At the PBEsol on r2SCAN geometries level, Pd at an Ta site in a-Ta₃₉Al₁₄N₄₇ (unweighted average over sites) (remark: not checked against measurements; a learned potential made the glass) shows a substitution energy (against bulk Pd and bulk Ta) of 1.65 eV.